We ran r2SCAN on AlB2-type TiB2 (space group P6/mmm) and found that its surface energy γ of the lowest-energy face in its most stable termination is 3.24 J/m² and its work function of the most stable termination of the lowest-energy surface is 4.53 eV.

When Sc5SbTe4 (space group R-3m) is calculated with r2SCAN+rVV10, the surface energy γ of the lowest-energy face in its most stable termination is 0.65 J/m² and the work function of the most stable termination of the lowest-energy surface is 3.91 eV.